| Compound | Symmetry | Case | Functional | Remark | Result |
|---|---|---|---|---|---|
| neptunium trihydride | P-3m1, No. 164 | +3.6% (0001) biaxial strain | GAM | - | calculated electronic band gap 0.00 eV |
| Sc2In2SeS5 | Cm, No. 8 | - | PET-OMat-S+D3(BJ) (machine-learned potential) | - | min. optical phonon freq. at Γ (imag. as negative) 31.01 cm-1 |
| TiMn4Mo5 | P4/mmm | - | PET-OMat-S (machine-learned potential) | - | average volume per atom 13.9 A^3/atom |
| Au3Ag6In2 | C2/m, No. 12 | - | LDA | - | average DOS within approximately ±0.4 eV of the Fermi level 0.283 states/eV per atom |
| NbWCo4 | F-43m, No. 216 | - | MACE-MPA-0 (machine-learned potential) | - | average volume per atom 12.4 A^3/atom |
| W5Se8 | C2/m | - | r²SCAN | - | average first-shell bond length around the Se site 2.596 Å |
| tetrataenite (NiFe) | - | +4.5% shear deformation between [001] and [110] | GGA-PBEsol | - | average nearest-neighbor distance ⟨dNN⟩ 2.427 Å; shortest Ni–neighbor distance in the first coordination shell 2.427 Å; maximum first-shell Ni–neighbour separation r_max 2.539 Å |
| lead sesquioxide | R-3, No. 148 | - | r2SCANh | - | calculated direct gap Eg,dir 2.454 eV |
| C2H6Br2SSe | P21/c, No. 14 | under 0.5 GPa | rVV10 | without LO-TO splitting | highest Γ-point phonon frequency 3093 cm-1 |
| ScIn4 | P21/m, No. 11 | - | HSEsol | - | calculated electronic band gap 0.00 eV |
| Pb2H3I | P-3m1, No. 164 | - | LDA | - | average DOS within approximately ±0.2 eV of the Fermi level 0.082 states/eV per atom |
| HgAlBSnO6 | R3, No. 146 | - | HSE | - | calculated direct gap Eg,dir 3.031 eV |